Calculated properties

Crystal & System & Theory & Hirshfeld partial charge on the Pt atom of the first product [e] & r_N–H (new bond in product 2) [Å] & Mayer bond order of the new N-H bond in the second product & Partial atomic charge of nitrogen in the second product (Hirshfeld method) [e] \\
\hline
gas-phase reaction Pt(acac)2 + NH$_{2}$ → Pt(CH$_{3}$C(O)CHC(CH$_{2}$)O)(acac) + NH$_{3}$ & acac: acetylacetonate & ωB97X-D3(BJ) & 0.34 & 1.01 & 1.00 & -0.33 \\